Computed values

1. single lead atom on the (10$\bar{1}$0) face of ruthenium: transition-state theory on PBEsol (remark: the same calculation in r2SCAN+rVV10 missed its lab check on barriers) site-to-site jump frequency per path along the easiest direction at 25 °C 1.3e+09 s⁻¹, site-to-site jump frequency per path along the easiest direction at 100 °C 5.6e+09 s⁻¹, site-to-site jump frequency per path along the easiest direction at 250 °C 2.9e+10 s⁻¹, site-to-site jump frequency per path along the easiest direction at 400 °C 7.3e+10 s⁻¹
2. LiF(100), reaction Li(tfac)* → Li vacancy + Li(tfac)(g) (tfac = trifluoroacetylacetonate) at a top Li atom (originally bonded to 5 F), 1.18 nm² cell: r2SCAN+rVV10 (remark: not checked against measurements) E$_{des}$ of the etch product 2.43 eV
3. ScCp2Cl adsorbed on Al/Sc-terminated Al3Sc(111) precovered with 15.3 Al per nm², 2.03 nm² cell: rev-vdW-DF2 (remark: this method missed its lab check on clean surfaces; the surface itself rearranges; the layer rearranges into a higher form than its reference, and a lower one may exist) adsorption energy, with more negative values meaning stronger binding -1.69 eV
4. amorphous In-Zn oxide (In:Zn = 1:3), Zn atom (neighbours O at 2.01, 2.06, 2.10 and 2.25 Å; H at 1.63 Å; nearest metal Zn at 3.14 Å; 1.63 Å from the defect) at an O vacancy with one H 2.1 Å away (charge -1; as H on metal; the missing O was bonded to 2 In and 2 Zn; the metals nearest to the vacant site are Zn at 1.7 Å, In at 2.0 Å, Zn at 2.3 Å, In at 2.6 Å and Zn at 2.6 Å): HSE06 on r2SCAN geometries (remark: such values missed their lab check; a learned potential made the glass; it may ionize in a larger cell; metals trap two of the electrons, and in HSE06 such forms are almost never as stable as charge +1) ⁶⁷Zn C_Q -25.4 MHz, EFG asymmetry parameter η 0.44
5. third intermediate along the aqueous HF$_2$⁻ etching pathway of SiO$_2$, modeled as Si-O bond cleavage in the SiF$_3$-OSiH$_3$ cluster, 2 further explicit waters, etchant at 1 mol/L, associative path; at this point: adduct: ωB97M-V/SMD//B3LYP-D4 Si(central)–O(leaving) Wiberg index 0.38, charge of the central Si in Knizia's intrinsic atomic orbital scheme 2.01 e, IAO-derived partial atomic charge on the O being displaced -0.84 e
6. Hf(NMe2)4 adsorbed on fluorinated monoclinic ZrO2(001), with 7.5 bridging F per nm², intact molecule, surface coverage 0.93 nm^-2: rev-vdW-DF2//r2SCAN+rVV10 (remark: not checked against measurements) E$_{ad}$ (negative values indicate attraction to the surface) -2.66 eV
7. argutite (GeO$_2$), Ag-for-Ge substitution (Ag$_\text{Ge}$), charge 0, spin 1/2, about D2h symmetry, nucleus: Ag with 6 O at 1.96 to 2.05 Å, part of the defect and with the most spin: PBEsol on HSE06 geometries ∫(ρ↑ − ρ↓) dV over the atom's Voronoi cell 0.379 electrons
8. amorphous In-Ga-Zn oxide (In:Ga:Zn = 5:1:3), O atom (bonded to 2 In and 2 Zn at 2.04 to 2.14 Å), defect-free, quenched sample 6: r2SCAN meta-GGA (remark: such values missed their lab check; a learned potential made the glass) electric quadrupole coupling constant C_Q of the O-17 nucleus 4.45 MHz, EFG asymmetry parameter η 0.65
9. Ge•(Si₂Ge) dangling bond near the relaxed Si$_{0.5}$Ge$_{0.5}$(001)/SiO$_2$ boundary, 0.5 Å into the Si0.5Ge0.5 from interface 2, total charge 0, reaction: Ge-H + NH3 → Ge-NH2 + H2: r2SCAN meta-GGA (remark: one path at one site in one model; an end point may not be fully relaxed; not checked against measurements) reverse energy barrier 0.25 eV
10. CH$_2$CCH adsorbed on the Al/Cu-terminated (101) surface of θ-CuAl$_2$: rev-vdW-DF2 net adsorbate charge (Bader partitioning of the electron density) -2.02 e, adsorption-induced work function change at a coverage of one adsorbate per 1.41 nm² -0.10 eV, harmonic ν$_{max}$ of the adsorbate 2980 cm^-1
11. OH⁻-driven cleavage of the Ge-O linkage of GeH$_3$-OH in water, microsolvated by 3 extra waters, 1 mol/L etchant, associative route: DLPNO-CCSD(T)/CBS//B3LYP-D4 plus ωB97M-V/SMD solvation (remark: this method missed its lab check) ΔG‡ at 25 °C (maximum rise in G from the reactants or any prior minimum) 47.7 kJ mol⁻¹, lg(k/s⁻¹) per bond from Eyring theory at 25 °C and c(etchant) = 1 mol/L 4.4
12. HCl(a) → Cl(a) + H(a) dissociation step on the Rh(100) facet: RPBE//rev-vdW-DF2 (remark: no saddle, as the path falls straight to the products; a reactant or product has no intact minimum) maximum energy along the proposed reaction path, relative to the gas-phase reactant 0.03 eV